## Mn5Si3-type Y5Si3, Ti_Y center (15-fold site), 1 out of 20
vdW-DF2 results
density of states within about 0.4 eV of the Fermi level: 0.682 states/eV per atom